In7NP3As3 (Imm2), +0.75% biaxial strain in the (001) plane
functional: GGA-PBEsol
volume: 25 A^3/atom

SrAl2ZrO6 (P4/mmm), at 6 GPa
functional: r²SCAN
m$_{e}$*: 0.63 mₑ

HfMoCN (P3m1), +1.5% biaxial strain in the (0001) plane
functional: GGA-PBE
N(E) within ~0.2 eV of E$_{F}$: 0.417 states/eV per atom
⟨v$_{F}$⟩: 3.845 10⁵ m/s

Hf$_{2}$Si$_{4}$C$_{3}$Ge$_{3}$ (P3m1)
functional: PET-OMAD-S (machine-learned potential)
bulk modulus B: 109 GPa

GaAl3O6 (Pm), +1.6% biaxial strain in the (001) plane
functional: GGA-PBEsol
distance from O to its farthest first-shell neighbor: 2.043 Å
strain component in the direction normal to (001): -0.916 %

GaBP$_{2}$ (P-4m2), ε$_{biax}$ = -3% in the (001) plane, all other strains zero
functional: B3LYP
calculated band gap: 1.3 eV

MgCl2 (Fm-3m)
functional: PBE+D3(BJ)
E − E_1T: 314.3 meV/atom

L12 Pd$_{3}$La (Pm-3m)
functional: GGA-PBE
lowest q = 0 optical phonon frequency ν$_{opt}$ (minus sign if imaginary): 93.02 1/cm

RuSi$_{2}$ (Fm-3m), using the CoSi$_{2}$ cell parameters
functional: GGA-PBE
N(E) within ~0.2 eV of E$_{F}$: 0.596 states/eV per atom
⟨v$_{F}$⟩: 6.583 10⁵ m/s

WNb$_{4}$Si (P4/mcc), using the Nb$_{4}$FeSi cell parameters
functional: GGA-PBE
N(E) within ~0.4 eV of E$_{F}$: 0.957 states/eV per atom

zinc monoxide (F-43m)
functional: GGA-PBE
mean nearest-neighbour distance: 2.004 Å
a-axis length: 4.629 Å
average nearest-neighbor distance at the 4-coordinate Zn site: 2.004 Å
experimental value: a = 4.47 Å (zinc-blende)

TaAlSe$_{4}$ (P-6m2), at 1.5 GPa
functional: LDA
calculated band gap: 0.0 eV

tin(IV) oxide (P4$_{2}$/nmc)
functional: GW (G0W0@LDA)
calculated lowest direct bandgap: 2.121 eV
experimental value: SnO2 (tetragonal, P42/mnm): band gap 3.6 eV

VRuO4 (Cmmm), +2.4% uniaxial strain along [001]
functional: r²SCAN
remark: doubtful: it includes the strain energy of another functional's geometry
elastic strain energy: 5.180 meV/atom

ordered ZnS$_{0.5}$Se$_{0.5}$ (Cm)
functional: HSE06@PBE
calculated band gap: 2.8 eV

TiGeN$_{2}$O (Cc), +0.75% [001]/[100] shear strain
functional: GLLB-SC
hole conductivity effective mass (directional harmonic mean): 2.522 mₑ